Calculated properties

Compound & Symmetry & Functional & Phonon thermal conductivity at room temperature (Slack model) [W/(m·K)] & observed \\
\hline
La2OS2 & P2_1/c & Slack's formula on r2SCAN's elastic constants & 2.51 & - \\
Sc3GaS6 & R3 & Slack's formula on r2SCAN's elastic constants & 3.1 & - \\
manganese gallium oxide & Fd-3m & Slack's formula on r2SCAN+U's elastic constants & 5.12 & - \\
Al2Ge2O7 & C2/c & Slack's formula on r2SCAN's elastic constants & 7.15 & - \\
CaZnSn2As4 & I-4 & Slack's formula on r2SCAN+rVV10's elastic constants & 0.704 & - \\
LaYO2(O2) & Cm & Slack's formula on r2SCAN's elastic constants & 8.1 & - \\
manganese tungsten oxide & P2/c & Slack's formula on r2SCAN+U's elastic constants & 3.7 & - \\
TiSn2O6 & P4_2/mnm & Slack's formula on r2SCAN+U+rVV10's elastic constants & 9.8 & - \\
La2B4O9 & P-1 & Slack's formula on r2SCAN's elastic constants & 5.6 & - \\
Ga2SiTe & I-42d & Slack's formula on r2SCAN's elastic constants & 7.7 & - \\
BaH(OH) & P4/nmm & Slack's formula on r2SCAN's elastic constants & 2.8 & - \\
ZnBeTe2 & I-42d & Slack's formula on r2SCAN+rVV10's elastic constants & 5.7 & - \\
zircon-type NbBO4 & - & Slack's formula on r2SCAN's elastic constants & 31.4 & - \\
CsCuO2 & Cmcm & Slack's formula on r2SCAN's elastic constants & 0.6 & - \\
silver sesquioxide & Fdd2 & Slack's formula on r2SCAN's elastic constants & 2.65 & - \\
rock-salt strontium monoxide & - & Slack's formula on r2SCAN's elastic constants & 37.9 & thermal conductivity 10 W/(m K) (ceramic, 298 K) \\
Zn2GeSiN4 & Pmn2_1 & Slack's formula on r2SCAN's elastic constants & 15.8 & - \\
Fe(SeO3)F & P21/c & Slack's formula on r2SCAN+U's elastic constants & 2.36 & - \\
Sc3MoN4 & I-43m & Slack's formula on r2SCAN's elastic constants & 28.3 & - \\
β′-molybdic anhydride & - & Slack's formula on r2SCAN+U's elastic constants & 8.3 & - \\
Ca3AlN3 & P21/c & Slack's formula on r2SCAN's elastic constants & 4.9 & - \\
chalcopyrite MgSiAs2 & I-42d & Slack's formula on r2SCAN's elastic constants & 5.3 & - \\
LiNbO3-type magnesium metastannate & - & Slack's formula on r2SCAN's elastic constants & 18.8 & MgSnO3 (phase not stated): thermal conductivity 0.0808 W/(cm K), or 8.08 W/(m K) (321.7 K, bulk density 5.18 g/cm3, water absorption 0.26%) \\
Zn4SeS3 & R3m & Slack's formula on r2SCAN's elastic constants & 4.48 & - \\